Computed values

r2SCAN+rVV10 gives ScAlN₂(010) [Pmc2₁] [wurtzite (10-10)] on GaN(100) [F4̄3m] a work of separation of 3.28 J/m², a shortest distance across of 1.77 Å and an interface dipole of -0.58 eV. r2SCAN+rVV10 gives RuAl₂(101) [Fddd] on AgAlS₂(110) [I4̄2d] a work of separation of 1.46 J/m², a shortest distance across of 2.32 Å and an interface dipole of 0.01 eV.